First-principles data

compound	system	functional	remark	desorption energy [eV]
otherwise uncovered (110) surface of InP	reaction C2H5* → C2H5(g) (desorption of a radical) at a surface In atom, next to an unterminated P atom, 1.47 nm² supercell	RPBE//r2SCAN+rVV10	not checked against measurements	0.44
InN(000-1) with H background coverage around the reaction site	reaction C2H5* → C2H5(g) (desorption of a radical) at a surface N atom, H coverage of 3/4 monolayer, adjacent N-H group, surface supercell of 1.30 nm²	rev-vdW-DF2//r2SCAN+rVV10	not checked against measurements	3.73